Formula	Space group	Method	Result
SrPt2Sn2	P21/m	r²SCAN	interband imaginary permittivity ε″ at 3 eV 5.8; interband imaginary permittivity ε″ at 5 eV 6.5
La2Rh4Ge3Sb	P-4m2	r²SCAN	interband imaginary permittivity ε″ at 0.5 eV 56; interband imaginary permittivity ε″ at 0.75 eV 39; interband imaginary permittivity ε″ at 1 eV 32; interband imaginary permittivity ε″ at 1.25 eV 33; interband imaginary permittivity ε″ at 1.5 eV 18; interband imaginary permittivity ε″ at 2 eV 13
AuPdV	I4mm	r²SCAN	interband imaginary permittivity ε″ at 0.5 eV 116; interband imaginary permittivity ε″ at 0.75 eV 61; interband imaginary permittivity ε″ at 1 eV 46; interband imaginary permittivity ε″ at 1.25 eV 41; interband imaginary permittivity ε″ at 1.5 eV 29; interband imaginary permittivity ε″ at 2 eV 19
GaZn₃Cu₂	C2/m	r²SCAN	interband imaginary permittivity ε″ at 0.5 eV 57; interband imaginary permittivity ε″ at 0.75 eV 45; interband imaginary permittivity ε″ at 1 eV 36; interband imaginary permittivity ε″ at 1.25 eV 26; interband imaginary permittivity ε″ at 1.5 eV 22; interband imaginary permittivity ε″ at 2 eV 27
GaAgV₄C₂	P6̄m2	r²SCAN	interband imaginary permittivity ε″ at 3 eV 15; interband imaginary permittivity ε″ at 5 eV 11
Zr₅Ge₃B	P6₃/mcm	r²SCAN	interband imaginary permittivity ε″ at 3 eV 17; interband imaginary permittivity ε″ at 5 eV 12
Pt₂As	C2/m	r²SCAN	interband imaginary permittivity ε″ at 3 eV 16; interband imaginary permittivity ε″ at 5 eV 9.5
Y₆GeSe₂S₃	C2/m	r²SCAN	interband imaginary permittivity ε″ at 0.5 eV 63; interband imaginary permittivity ε″ at 0.75 eV 22; interband imaginary permittivity ε″ at 1 eV 8.0; interband imaginary permittivity ε″ at 1.25 eV 3.9; interband imaginary permittivity ε″ at 1.5 eV 2.6; interband imaginary permittivity ε″ at 2 eV 3.1
Sc4In2O	I4/mmm	r²SCAN	interband imaginary permittivity ε″ at 3 eV 12; interband imaginary permittivity ε″ at 5 eV 8.3
Al₇Cu₅La	Imm2	r²SCAN	interband imaginary permittivity ε″ at 0.5 eV 69; interband imaginary permittivity ε″ at 0.75 eV 43; interband imaginary permittivity ε″ at 1 eV 32; interband imaginary permittivity ε″ at 1.25 eV 30; interband imaginary permittivity ε″ at 1.5 eV 34; interband imaginary permittivity ε″ at 2 eV 32
Sn₄Ag₃	C2/m	r²SCAN	interband imaginary permittivity ε″ at 0.5 eV 106; interband imaginary permittivity ε″ at 0.75 eV 71; interband imaginary permittivity ε″ at 1 eV 50; interband imaginary permittivity ε″ at 1.25 eV 36; interband imaginary permittivity ε″ at 1.5 eV 27; interband imaginary permittivity ε″ at 2 eV 16
CsLiAuSb	R3m	r2SCAN+rVV10	interband imaginary permittivity ε″ at 3 eV 9.2; interband imaginary permittivity ε″ at 5 eV 4.0